r²SCAN run on Cu2ZnY2Se5 [Cm] finished: density = 5.116 g/cm³, mean distance to the nearest neighbour = 2.496 Å, lattice constant a = 20.22 Å, lattice constant b = 4.234 Å, lattice constant c = 5.934 Å, β of the conventional cell = 102.1 °
GGA-PBEsol run on ordered Sc0.5Al0.5N [R-3m] finished: density = 4.252 g/cm³, mean distance to the nearest neighbour = 2.121 Å, lattice constant a = 3.024 Å, lattice constant c = 29.56 Å, mean distance from the Al site to its 6 nearest neighbours = 2.087 Å
GGA-PBEsol run on ordered Hg0.5Zn0.5Se0.5Te0.5 [Cc] finished: density = 7.000 g/cm³, mean distance to the nearest neighbour = 2.548 Å, lattice constant a = 8.624 Å, lattice constant b = 8.621 Å, lattice constant c = 7.378 Å, β of the conventional cell = 125.2 °
r²SCAN run on InBiS4 [P2/c] finished: density = 5.038 g/cm³, mean distance to the nearest neighbour = 2.405 Å, lattice constant a = 5.928 Å, lattice constant b = 7.267 Å, lattice constant c = 6.926 Å, β of the conventional cell = 92.93 °
r²SCAN run on In5N4Sb [I-4] finished: density = 6.807 g/cm³, mean distance to the nearest neighbour = 2.238 Å, lattice constant a = 8.266 Å, lattice constant c = 5.368 Å, mean distance from the N site to its 4 nearest neighbours = 2.205 Å
r²SCAN run on Mg2HfGe3O10 [Cm] finished: density = 5.570 g/cm³, mean distance to the nearest neighbour = 1.892 Å, lattice constant a = 9.787 Å, lattice constant b = 3.733 Å, lattice constant c = 9.878 Å, β of the conventional cell = 91.74 °
r2SCAN+D3(BJ) run on Zr3Te2 [I4/mmm] finished: density = 6.912 g/cm³, mean distance to the nearest neighbour = 2.947 Å, lattice constant a = 3.748 Å, lattice constant c = 18.09 Å, mean distance from the Zr site to its first shell of neighbours = 3.267 Å
r²SCAN run on Ti4GaC2As [P-6m2] finished: density = 5.554 g/cm³, mean distance to the nearest neighbour = 2.280 Å, lattice constant a = 3.131 Å, lattice constant c = 12.68 Å, mean distance from the Ti site to its 3 nearest neighbours = 2.136 Å
r²SCAN run on Cu2S3 [Fdd2] finished: density = 4.137 g/cm³, mean distance to the nearest neighbour = 2.223 Å, lattice constant a = 10.24 Å, lattice constant b = 15.30 Å, lattice constant c = 4.577 Å, mean distance from the Cu site to its 3 nearest neighbours = 2.267 Å
r²SCAN run on LaYFe2Ge2Si4 [Amm2] finished: density = 5.871 g/cm³, mean distance to the nearest neighbour = 2.399 Å, lattice constant a = 5.849 Å, lattice constant b = 5.842 Å, lattice constant c = 9.885 Å, mean distance from the Fe site to its 5 nearest neighbours = 2.253 Å
r²SCAN run on SiGeN2O [P21] finished: density = 3.755 g/cm³, mean distance to the nearest neighbour = 1.691 Å, lattice constant a = 5.355 Å, lattice constant b = 4.980 Å, lattice constant c = 5.372 Å, β of the conventional cell = 116.7 °
r²SCAN run on Ni4SiAs3 [P-6m2] finished: density = 7.414 g/cm³, mean distance to the nearest neighbour = 2.395 Å, lattice constant a = 3.565 Å, lattice constant c = 9.924 Å, mean distance from the Si site to its 6 nearest neighbours = 2.379 Å